| crystal | space group | system | theory | remark | result | measured |
|---|---|---|---|---|---|---|
| ScHfRh6 | P4/mmm | - | DFT (r2SCAN) | - | lattice constant a 5.530 Å; lattice constant c 3.906 Å; density 11.69 g/cm³; mean distance to the nearest neighbour 2.756 Å; mean distance from Hf to its 12 nearest neighbours 2.759 Å | - |
| Ba6PN2 | C2/m | (010) surface, 6.2 Å film | SevenNet-l3i5 (machine-learned potential) | - | surface energy 0.2 J/m² | - |
| tetragonal FeGaN2 | #115 | - | vdW-DF3-opt2 | - | density of states within about 0.4 eV of the Fermi level 0.618 states/eV per atom | - |
| monoclinic Cd4MgS8Zn3 | #8 | - | SG4 | doubtful: it includes the strain energy of another functional's geometry | energy of formation -0.7 eV per atom | - |
| trigonal ZnO (zinc(II) oxide) | #156 | - | r2SCANh | - | calculated widest gap near the Fermi level 2.133 eV; calculated gap between filled and empty levels 2.133 eV | ZnO (hexagonal): band gap = 3.2 eV (300 K, direct) |
| trigonal CsK2O8P2Sc | #164 | neutral H interstitial (H_i), supercell of 28 atoms | DFT (r2SCAN) | - | largest shift of a host atom 0.481 Å | - |
| orthorhombic CrMo4W4(010) surface | #69 | 4.7-Å-thick slab | DFT (r2SCAN) | - | surface energy 3.6 J/m² | - |
| tetragonal Cd5STe4 | #119 | neutral Cd vacancy (V_Cd) (site 2 of 3), 30-atom supercell, referenced to the pure elements | DFT (r2SCAN) | - | defect formation energy 3.1 eV | - |
| NO2Zr8 | - | thin (10-10)-oriented layer, ~12 Å thick, indexed on the ordered crystal's axes, outermost O replaced by C | DFT (r2SCAN) | - | work function 3.5 eV | - |
| trigonal MoS2Se4Te2W3 | #156 | As on the Se site (As_Se) (site 3 of 4), 1 in every 12 substituted | HSE06+D3(BJ) | - | calculated gap between filled and empty levels 0.000 eV | - |
| rhombohedral PbZrO3 (lead zirconium oxide) | #148 | - | r2SCAN+rVV10 | - | hole mass (harmonic mean over directions) 0.820 m_e | - |
| tetragonal GeLa2Pd2 | #127 | - | DFT (PBEsol) | - | bulk modulus 84 GPa | - |
| rhombohedral Mg3O6W | #148 | S on the O site (S_O) (site 1 of 2), x_S = 4.17% | hybrid DFT (HSE06) | - | lattice constant c 10.33 Å; mean distance from the doped site to its 4 nearest neighbours 2.422 Å; change in volume per atom 5.463 % | - |
| cubic F6MoNaTl2 | #225 | Ge on the Tl site (Ge_Tl), 1 in every 8 substituted | DFT (PBEsol) | - | lattice constant a 8.617 Å; change in volume per atom 1.162 % | - |
| orthorhombic GePtSc(001) surface | #62 | 11.1-Å-thick slab | r2SCAN+SOC | doubtful: it includes the strain energy of another functional's geometry | surface energy 1.8 J/m² | - |
| orthorhombic Co4FeIr | #47 | - | SevenNet-l3i5 (machine-learned potential) | not the ground state | energy of formation 0.1 eV per atom | - |
| orthorhombic AlGaS3(010) surface | #62 | 3.6-Å-thick slab | DFT (LDA) | - | electron affinity 4.0 eV | - |
| monoclinic MoNb8V2 | #12 | - | HSE03 | - | calculated band gap 0.0 eV | - |
| trigonal Al3Pt2Y | #164 | Sn on the Al site (Sn_Al), 1 in every 27 substituted | r2SCAN+SOC | - | substitution energy 1.2 eV | - |
| Ca6Mg3Cu10Au2Ga9 | C2 | middle pair | hybrid DFT (HSE06) | - | density of states within about 0.4 eV of the Fermi level 0.377 states/eV per atom | - |
| Zr8C3N2 | C2/m | (110) surface, 11.1 Å film | PET-OMat-S (machine-learned potential) | - | surface energy 1.7 J/m² | - |
| high-pressure delta-vanadia | - | - | GW (G₀W₀@r2SCAN) | - | calculated widest gap near the Fermi level 2.772 eV; calculated gap between filled and empty levels 2.772 eV | V2O5 (Pmmn): band gap = 2.23 eV |
| trigonal Ag2Pt(10-11) surface | #164 | 11.4-Å-thick slab | DFT (LDA) | - | calculated band gap 0.0 eV | - |
| monoclinic C5FTi6 | #12 | N on the C site (N_C) (site 2 of 3), 1 in every 20 substituted | DFT (LDA) | doubtful: it includes the strain energy of another functional's geometry | substitution energy -2.7 eV | - |